At the r2SCAN meta-GGA level, CdZnO2 (space group P-4m2) shows a calculated E<sub>g</sub>^dir of 0.371 eV.
According to HSEsol, Zr4S7Se (space group R3m) has a calculated E<sub>g</sub>^dir of 1.039 eV.
According to GW (G0W0 from PBEsol), ZrHfS4 (space group P-4m2) has a calculated E<sub>g</sub>^dir of 1.439 eV.
At the r2SCAN meta-GGA level, a 2D slab of MoSeTe shows a calculated E<sub>g</sub>^dir of 0.328 eV.